Computed values

| compound | case | method | remark | result |
|---|---|---|---|---|
| amorphous form of InGaZnO₄ | metal with a share of the trapped electrons at interstitial H (charge -1; with two electrons trapped on metals) | r2SCAN ΔSCF | not checked against measurements; a learned potential made the glass; some sites may ionize in a larger cell; some sites aren't minima in HSE06; most sites include a lasting rearrangement of the glass; most sites are probably less stable than at charge +1 | In 3d binding energy shift scatter (1σ, 68 sites where the selected atom is In) 0.27 eV; Zn 2p binding energy shift scatter (1σ, 24 sites where the selected atom is Zn) 0.32 eV |
| amorphous indium gallium zinc oxide with an atomic ratio of In:Ga:Zn = 2:1:3 | nearest metal to an H on metal at an O vacancy holding one H (charge +1) | LAK ΔSCF on r2SCAN geometries | not checked against measurements; a learned potential made the glass; some sites include a lasting rearrangement of the glass | In 3d binding energy shift scatter (1σ, 7 sites where the selected atom is In) 0.26 eV; Zn 2p binding energy shift scatter (1σ, 10 sites where the selected atom is Zn) 0.26 eV |
| amorphous indium gallium zinc oxide with an atomic ratio of In:Ga:Zn = 2:3:1 | metal atom (of those within 4 Å) whose 1s level changes most at interstitial H (charge +1) | HSE06 ΔSCF on r2SCAN geometries | not checked against measurements; a learned potential made the glass; some sites aren't minima in HSE06; some sites include a lasting rearrangement of the glass | In 3d binding energy shift scatter (1σ, 12 sites where the selected atom is In) 0.21 eV |
| amorphous indium gallium zinc oxide with an atomic ratio of In:Ga:Zn = 5:1:3 | nearest metal to an H on metal at an O vacancy holding one H (charge -1; with two electrons trapped on metals) | HSE06 ΔSCF on r2SCAN geometries | not checked against measurements; a learned potential made the glass; most sites may ionize in a larger cell; most sites are probably less stable than at charge +1 | In 3d binding energy shift scatter (1σ, 5 sites where the selected atom is In) 0.25 eV; Zn 2p binding energy shift scatter (1σ, 10 sites where the selected atom is Zn) 0.43 eV |